With r2SCAN ΔSCF on r2SCAN+rVV10 geometries, we obtain for an Al atom (in C4H13AlNO; bonded to H, O and N, and to 3 O of the surface) of the adsorbed product of the step O-AlH2(NEtMe2)* + H2O → O-AlH(OH)(NEtMe2)* + H2 (earlier: AlH3(NEtMe2) binds at O-H and loses H as H2) on hydroxylated α-Al2O3(0001) surface with 15.3 bridging OH groups per nm² (coverage 0.73 per nm²) (remark: not checked against measurements; the product may have lower forms) a core-level Al 2p3/2 binding-energy shift (relative to Al bonded to 3 H and N in gaseous AlH3(NEtMe2)) of -1.04 eV, an initial-state part of the Al 2p3/2 shift (relative to Al bonded to 3 H and N in gaseous AlH3(NEtMe2)) of -0.15 eV and a final-state (screening) part of the Al 2p3/2 shift (relative to Al bonded to 3 H and N in gaseous AlH3(NEtMe2)) of -0.89 eV.